Calculated properties

| crystal | case | method | remark | minimax barrier for long-range diffusion starting at the lowest-energy site, charge state +1 [eV] |
|---|---|---|---|---|
| H interstitial in amorphous InGaZnO4 (cooling rate 270 K/ps) | 168-atom supercell, sample 3 | DFT-r2SCAN | a learned potential made the glass; the activation energy is too high, to judge by measurements | 1.58 |